Computed values

Ge1 Mo1 Zr1(010) surface (space group Pnma), 7.1 Å slab by TM (remark: doubtful: it includes the strain energy of another functional's geometry) => surface energy 2.7 J/m2
Al5 Co1 Cu2 Ni2(110) surface (space group P4mm), 4.1 Å slab by hybrid DFT (HSE06) => net moment 0.2 μB/atom
Br3 Ca1 Tl1 (space group P2₁/m), isolated sheet, layer count 1 by DFT (r2SCAN) => ionization energy 6.7 eV
Cu1 Ge2 Mg3 Sc3 (space group P31m), Pb substitutional on Ge (Pb(Ge)), substitution level 1/6 by DFT-PBEsol => substitution energy 1.1 eV
Au1 Sb1 Se3 Sr1 (space group P2₁/m), Na substitutional on Sr (Na(Sr)), substitution level 1/4 by hybrid DFT (HSE06) => density of states within about 0.4 eV of the Fermi level 0.096 states/eV per atom
Ca4 S5 Sr1(100) surface (space group C2/m), 11.6 Å slab by DFT (LDA) => ionization energy 4.7 eV
Fe1 Ir1 Pt6(100) surface (space group I4/mmm), 5.8 Å slab by PBEsol+DMFT => theoretical band gap 0.0 eV
Ag3 Hf1 Pt2 Sc2 (space group Amm2) by DFT (r2SCAN) => transverse speed of sound in a polycrystal 2.118 km/s, elastic Debye temperature 265.2 K
Co1 Ni6 Pt1 (space group P-6m2), neutral Pt-on-Ni antisite defect (Pt(Ni)) (site 2 of 2), simulation box of 24 atoms by DFT (r2SCAN) => density of states within about 0.4 eV of the Fermi level 1.251 states/eV per atom, spin polarisation near the Fermi level -74.59 %, net spin moment of the cell 19.96 μB, largest spin moment on one atom 2.107 μB
Cd4Zn2S3Te3 (space group Cm) by hybrid DFT (HSE06) => theoretical band gap 1.0 eV
Ag2 In1 Zn1(100) surface (space group I4/mmm), 6.2 Å slab by DFT (r2SCAN) (remark: doubtful) => density of states within about 0.2 eV of the Fermi level 0.467 states/eV per atom
Fr4 Hf1 Te4 (space group I-42m) by DFT-PBEsol => static permittivity 8
TlSe-type InGaTe₂(100) surface, 8.3 Å slab by hybrid DFT (HSE06) (remark: doubtful: it includes the strain energy of another functional's geometry) => surface energy 0.1 J/m2
Fe6 Ga6 Hf1 (space group Immm), neutral Ga monovacancy (V(Ga)) (site 2 of 3), simulation box of 26 atoms by hybrid DFT (HSE06) => density of states within about 0.4 eV of the Fermi level 0.345 states/eV per atom, spin polarisation near the Fermi level -13.93 %, net spin moment of the cell 31.72 μB, largest spin moment on one atom 3.029 μB
Si10 Ti1 W4 (space group I4/mmm) by rVV10+SOC => density of states within about 0.4 eV of the Fermi level 0.218 states/eV per atom
S3 Se3 Te2 Zn8 (space group P3m1), neutral Zn monovacancy (V(Zn)) (site 4 of 8), simulation box of 48 atoms by DFT-PBEsol => theoretical widest gap near the Fermi level 0.464 eV, theoretical gap between filled and empty levels 0.000 eV
As1 Sb1 Sn1 Zn1 (space group I2₁2₁2₁), Al substitutional on Sn (Al(Sn)), substitution level 1/8 by AM05 (remark: doubtful: it includes the strain energy of another functional's geometry) => substitution energy -0.2 eV
LaInPo2 (space group Amm2) by DFT-PBEsol => volume 32 Å³/atom
Ca2 Ga2 Sr1 Zn2(11-20) surface (space group R-3m), 4.5 Å slab by DFT (LDA) => theoretical band gap 0.0 eV
zirconium monotelluride (ZrTe), Br substitutional on Te (Br(Te)) in a sheet, substitution level 1/18 by DFT (LDA) (remark: doubtful) => work function 3.9 eV
ZnSnO3 (space group R32) by DFT-PBEsol (remark: doubtful) => static permittivity 16
AlB2-type scandium diboride(10-11) surface, 12.8 Å slab by vdW-DF3-opt2 => work function 4.0 eV; vs measured: ScB2 (P6/mmm): work function = 2.8 eV (Richardson value, stabilized emission, A = 4.6 A/cm2/K2, thermionic emission)
Ag1 Sc1 Y1 Zn1 (space group F-43m) by PET-OMAD-S (machine-learned potential) => volume 21 Å³/atom
Co2 Fe1 Ge2 (space group Pmma), Zn substitutional on Co (Zn(Co)) (11-fold site), substitution level 1/12 by DFT-PBEsol (remark: doubtful: it relaxed to a cell whose proportions differ from the given one's by over 8%) => substitution energy 1.0 eV